DFT results

According to DFT-r2SCAN, MgAlSn [I4/mmm] has an rms Fermi velocity of 10.89 10⁵ m/s.
According to DFT-r2SCAN, KCu6P2 [P4/mmm] has an rms Fermi velocity of 6.22 10⁵ m/s, a plasma frequency ω_p along a of 5.58 eV, a plasma energy along the b direction of 5.58 eV and a Drude plasma frequency for E ∥ c of 1.27 eV.